compound; case; theory; remark; result
low-density amorphous InGaZnO₄ (5.24 g/cm³); O atom (neighbours Zn at 1.92 Å (which has 4 O), Zn at 2.00 Å (4 O), In at 2.21 Å (5 O), In at 2.23 Å (6 O)), no defects, quench #5; r2SCAN ΔSCF; "not checked against measurements; a learned potential made the glass"; ΔBE(O 1s) relative to the O mean in the defect-free film -0.43 eV
clean Ru(0001); ordered monolayer of the thiol C12H26S (R-SH → RS* + ½ H2, R = dodecyl), molecules packed at 5.29 per nm², 1 to a cell; rev-vdW-DF2; "this kind of calculation missed its lab check; such tilts were far too large"; tilt angle of the tails relative to the surface normal 2 deg